{"formula": "Al2PCl", "sg": "R-3m", "case": "fixed In2PCl cell", "xc": "PBEsol", "lowest optical phonon at the zone centre (negative if imaginary) [cm⁻¹]": -119.0}